compound; space group; case; method; remark; result
Sc4PAsBi2; P2/m; neutral Sc vacancy (next to 1 As, 3 Bi and 2 P), 32-atom cell; mBEEF; -; density of states within about 0.4 eV of the Fermi level 0.310 states/eV per atom
Mo2Nb3W3; Immm; -; hybrid DFT (HSE06); -; density of states within about 0.2 eV of the Fermi level 0.402 states/eV per atom
Hf8C3N2; C2/m; neutral C vacancy (site 2 of 2), 26-atom cell, from the pure elements; hybrid DFT (HSE06); doubtful: it includes the strain energy of another functional's geometry; defect formation energy 3.42 eV
Se3TeTiZr; Pm; Sb on the Te site (Sb_Te) (next to 2 Ti and 1 Zr), 1 in 4; r²SCAN+D3(BJ); -; density of states within about 0.4 eV of the Fermi level 0.308 states/eV per atom
NiP2Si (11-20); P3m1; 8.6 Å film; DFT (PBEsol); -; work function 5.06 eV
Pt2Rh7 (0001); P-31m; 13.2 Å film; PET-MAD-S 1.6 (machine-learned potential); -; surface energy 2.43 J/m²
AuCa2Pd; P2_1/m; -; DFT (PBEsol); -; volume 23.5 Å³ per atom
Cd3Hg2S2Se4Zn; P1; -; DFT (r2SCAN); -; volume 26.8 Å³ per atom
CuLuO3; Pnma; -; DFT (PBEsol); -; bulk modulus 148 GPa
F6LuRb3 (010); C2/m; 6.6 Å film; hybrid DFT (HSE06); -; calculated band gap 7.06 eV
Cd5Hg3S8; P3m1; Te substituting for S (site 3 of 8), 1 in 24; PBEsol+D3(BJ); doubtful: it includes the strain energy of another functional's geometry; substitution energy 0.93 eV
Zn3AsBr2I; Pm; neutral Br-on-As antisite, 28-atom cell; DFT (PBEsol); -; "mean outward shift of the defect site's first shell of neighbours 0.430 Å; largest shift of a host atom 0.911 Å"